Relaxed structures from a DFT study of F on O's site next to Sr on La's site in La2O3 (P-3m1); on the O site with 6 La at a mean 2.73 Å

They can include metastable forms, forms that only their symmetry keeps from distorting, and reference structures, such as a clean host or a free molecule. Many lattices were held, and may come from another functional. Learned potentials proposed many of the starting structures, and made any amorphous part.

A supercell with the defect (1 F, 47 La, 71 O and 1 Sr atoms, charge +1, net moment 1 μB), relaxed in HSE06:
120
Lattice="0 13.6321 0 11.8057 -6.816 0 0 -6.816 -12.254" pbc="T T T"
O 0.021 0.011 -12.251
O 9.826 -10.21 -12.235
O 7.895 -6.818 -12.244
O 1.963 -3.377 -12.241
O 5.914 -3.42 -12.227
O 9.835 -3.404 -12.241
O 3.914 0.031 -12.229
O 7.869 -0.009 -12.246
F 11.782 -0.012 -12.237
O 1.969 3.403 -12.234
O 5.91 3.386 -12.239
O 4.007 -6.872 -12.142
La 5.858 -1.165 -10.75
La 11.743 -11.308 -10.677
La 5.913 -7.969 -10.726
La 9.824 -7.939 -10.728
La 4 -4.635 -10.732
La 7.88 -4.56 -10.73
La 11.804 -4.502 -10.727
La 9.759 -1.183 -10.701
La 1.942 -1.014 -10.699
La 3.951 2.266 -10.716
La 7.851 2.259 -10.735
La 2.054 5.65 -10.708
O 1.923 -5.669 -10.157
O 3.836 -2.323 -10.176
O 7.883 -9.106 -10.076
O 5.933 -5.7 -10.058
O 9.857 -5.668 -10.078
O 0.021 -2.261 -10.09
O 7.841 -2.286 -10.076
O 5.893 1.108 -10.077
O 9.852 1.107 -10.116
O 0.002 4.603 -10.118
O 1.963 1.183 -10.036
O 3.955 4.522 -10.04
O 11.779 -11.343 -8.311
O 5.918 -7.958 -8.272
O 9.842 -7.948 -8.306
O 3.941 -4.574 -8.336
O 7.877 -4.552 -8.288
O 5.851 -1.178 -8.341
O 9.807 -1.152 -8.305
O 1.959 -1.093 -8.283
O 7.869 2.247 -8.311
O 0.005 2.312 -8.288
O 1.996 5.692 -8.316
O 3.943 2.268 -8.25
La 3.899 -2.296 -7.659
La 1.959 7.962 -7.663
La 11.798 -9.067 -7.622
La 5.913 -5.688 -7.625
La 9.854 -5.671 -7.634
La 7.833 -2.288 -7.635
La 5.898 1.095 -7.641
La 9.82 1.122 -7.641
La 1.965 1.171 -7.591
La 3.956 4.546 -7.608
La 7.886 4.521 -7.643
La 0.005 4.575 -7.645
O 1.977 -3.434 -6.18
O 7.852 -0.027 -6.161
O 11.802 0.01 -6.17
O 7.897 -6.803 -6.089
O 11.755 -6.819 -6.131
O 5.892 -3.422 -6.144
O 9.819 -3.39 -6.106
O 3.982 -0.044 -6.13
O 5.949 3.421 -6.098
O 9.824 3.402 -6.148
O 1.952 3.47 -6.12
O 3.935 6.833 -6.127
La 9.856 -7.92 -4.599
La 3.937 -4.561 -4.613
La 7.874 -4.531 -4.62
La 1.975 -1.139 -4.595
La 5.877 -1.135 -4.613
La 9.802 -1.145 -4.632
La 11.796 2.242 -4.635
La 0.024 2.294 -4.564
La 3.96 2.28 -4.587
La 7.869 2.297 -4.61
La 1.98 5.672 -4.611
La 5.944 5.694 -4.615
O 1.984 1.133 -4.063
O 3.928 -2.289 -3.958
O 7.85 -2.268 -3.953
O 5.919 1.135 -3.955
O 9.827 1.131 -3.976
O 11.798 4.511 -3.982
O 3.965 4.57 -3.968
O 1.962 7.937 -3.957
O 5.912 7.96 -3.953
O 9.853 -5.644 -3.918
O 11.785 -2.245 -3.946
O 7.909 4.566 -3.928
O 7.868 -4.528 -2.168
O 1.945 -1.214 -2.17
O 5.883 -1.13 -2.163
O 9.805 -1.122 -2.181
O 11.801 2.246 -2.188
O 3.997 2.324 -2.171
O 7.878 2.29 -2.165
O 1.978 5.646 -2.152
O 5.931 5.694 -2.163
O 3.933 9.076 -2.171
O 0.012 2.323 -2.069
O 9.897 5.72 -2.121
Sr 2.04 1.087 -1.562
La 4 4.565 -1.554
La 0.018 11.283 -1.569
La 9.807 -5.613 -1.537
La 3.923 -2.286 -1.523
La 7.838 -2.253 -1.514
La 11.74 -2.211 -1.547
La 5.912 1.149 -1.525
La 9.82 1.142 -1.524
La 7.908 4.565 -1.507
La 1.976 7.931 -1.524
La 5.903 7.969 -1.514
